First-principles data

Crystal  Symmetry  Method  Result
Sc₂Mo₄Zn₃C₃  C2/c  r2SCAN  minimum Mo–C interatomic distance 2.06 Å; minimum Sc–C interatomic distance 2.31 Å; minimum Zn–Zn interatomic distance 2.66 Å
Sc₃Pd₂PtGa₃  P6̄2m  r2SCAN  minimum Pt–Ga interatomic distance 2.61 Å; minimum Pd–Ga interatomic distance 2.66 Å; minimum Sc–Pd interatomic distance 2.80 Å
NbV₃C₂P₂  P3m1  r2SCAN  minimum V–C interatomic distance 2.07 Å; minimum Nb–C interatomic distance 2.20 Å; minimum V–P interatomic distance 2.42 Å
YCu₂Ge₂  P4/nmm  r2SCAN  minimum Cu–Ge interatomic distance 2.35 Å; minimum Y–Ge interatomic distance 3.10 Å
Hf₃ZrC₂Se₂  P3m1  r2SCAN  minimum Hf–C interatomic distance 2.29 Å; minimum Zr–C interatomic distance 2.35 Å; minimum Hf–Se interatomic distance 2.76 Å
Hf5ZnIn3  P63/mcm  r2SCAN  minimum Hf–Zn interatomic distance 2.74 Å; minimum Hf–In interatomic distance 2.92 Å; minimum Hf–Hf interatomic distance 2.94 Å
RbCo5S8  C2/m  r2SCAN  minimum Co–S interatomic distance 2.19 Å; minimum Rb–S interatomic distance 3.25 Å
Ca₂Zn₁₂Ga₅  R3̄m  r2SCAN  minimum Ga–Ga interatomic distance 2.50 Å; minimum Zn–Zn interatomic distance 2.56 Å; minimum Zn–Ga interatomic distance 2.59 Å; minimum Ca–Ga interatomic distance 3.05 Å
CuAl  I4₁/amd  r2SCAN  minimum Cu–Al interatomic distance 2.61 Å
Sr₄N₂Se  Cmcm  r2SCAN  minimum Sr–N interatomic distance 2.54 Å; minimum Sr–Se interatomic distance 3.00 Å
LiAc₃V₂O₉  C2  r2SCAN+U  minimum V–O interatomic distance 1.80 Å; minimum Li–O interatomic distance 2.02 Å; minimum Ac–O interatomic distance 2.67 Å
Sr₂V₂OF₁₀  Cmce  r2SCAN+U  minimum V–O interatomic distance 1.55 Å; minimum V–F interatomic distance 1.84 Å; minimum Sr–F interatomic distance 2.46 Å
Rb2UTe2Se  C2/m  r2SCAN+rVV10  minimum U–Se interatomic distance 2.86 Å; minimum U–Te interatomic distance 3.08 Å; minimum Rb–Se interatomic distance 3.38 Å; minimum Rb–Te interatomic distance 3.49 Å
Hf₂Cu₃Au  P4mm  r2SCAN  minimum Hf–Cu interatomic distance 2.65 Å; minimum Cu–Cu interatomic distance 2.66 Å; minimum Cu–Au interatomic distance 2.73 Å
RbSnPS4  P21/m  r2SCAN+rVV10  minimum P–S interatomic distance 2.02 Å; minimum Sn–S interatomic distance 2.70 Å; minimum Rb–S interatomic distance 3.32 Å
NpO(SO₄)  C2/c  r2SCAN  minimum S–O interatomic distance 1.47 Å; minimum Np–O interatomic distance 2.07 Å
KPbInCl₆  P3̄1c  r2SCAN+rVV10  minimum In–Cl interatomic distance 2.53 Å; minimum Pb–Cl interatomic distance 2.89 Å; minimum K–Cl interatomic distance 3.09 Å
Na₃DyTm₂S₆  C2/m  r2SCAN  minimum Tm–S interatomic distance 2.71 Å; minimum Dy–S interatomic distance 2.74 Å; minimum Na–S interatomic distance 2.88 Å
C₁₃H₈ClNO₃  P1̄  r2SCAN+rVV10  minimum C–H interatomic distance 1.08 Å; minimum O–N interatomic distance 1.23 Å; minimum C–O interatomic distance 1.35 Å; minimum C–C interatomic distance 1.38 Å; minimum C–Cl interatomic distance 1.73 Å
KTlSn  C2/m  r2SCAN  minimum Sn–Sn interatomic distance 2.91 Å; minimum Tl–Sn interatomic distance 3.05 Å; minimum K–Tl interatomic distance 3.59 Å
C₁₉H₁₆ClRh  C2  r2SCAN+rVV10  minimum C–H interatomic distance 1.08 Å; minimum C–C interatomic distance 1.39 Å; minimum Rh–C interatomic distance 2.08 Å; minimum Rh–Cl interatomic distance 2.39 Å
K4Ac3PuO8  R-3m  r2SCAN  minimum Pu–O interatomic distance 2.43 Å; minimum Ac–O interatomic distance 2.52 Å; minimum K–O interatomic distance 2.87 Å
SrRh2As2  P4/nmm  r2SCAN  minimum Rh–As interatomic distance 2.47 Å; minimum Sr–As interatomic distance 3.25 Å
MgMnIn2Br6  P-1  r2SCAN+U+rVV10  minimum Mg–Br interatomic distance 2.63 Å; minimum Mn–Br interatomic distance 2.65 Å; minimum In–Br interatomic distance 3.33 Å
CsSBr₂  C2  r2SCAN+rVV10  minimum S–S interatomic distance 1.94 Å; minimum S–Br interatomic distance 2.31 Å; minimum Br–Br interatomic distance 3.18 Å; minimum Cs–Br interatomic distance 3.54 Å
Bi₃AuO₆  Cmc2₁  r2SCAN  minimum Au–O interatomic distance 1.99 Å; minimum Bi–O interatomic distance 2.19 Å
C₄H₄CuN₃O₃  Pnma  r2SCAN+rVV10  minimum C–H interatomic distance 1.08 Å; minimum O–N interatomic distance 1.24 Å; minimum C–N interatomic distance 1.35 Å; minimum Cu–N interatomic distance 1.89 Å
YPtGa2Al4  P4/mmm  r2SCAN  minimum Ga–Ga interatomic distance 2.40 Å; minimum Pt–Al interatomic distance 2.53 Å; minimum Y–Ga interatomic distance 3.18 Å
CsAuI₂  C2/m  r2SCAN+rVV10  minimum Au–I interatomic distance 2.57 Å; minimum Cs–Au interatomic distance 3.90 Å
TaNbC  Pnma  r2SCAN  minimum Ta–C interatomic distance 2.17 Å; minimum Nb–C interatomic distance 2.18 Å
SrNiAuP  P4/nmm  r2SCAN  minimum Ni–P interatomic distance 2.25 Å; minimum Au–Au interatomic distance 2.74 Å; minimum Sr–P interatomic distance 3.14 Å
SrCa₆La  C2/m  r2SCAN  minimum Ca–Ca interatomic distance 3.82 Å; minimum Ca–La interatomic distance 3.87 Å; minimum Sr–Ca interatomic distance 4.00 Å